We ran rev-vdW-DF2 on bond scission in adsorbed SiICH2CHCH2 yielding SiCH2CHCH2* + I* on the Ni/Si termination of NiSi(010) (Miller indices for b < a < c) (remark: not checked against measurements) and found that its reaction energy at infinite separation of the adsorbed species is -0.05 eV.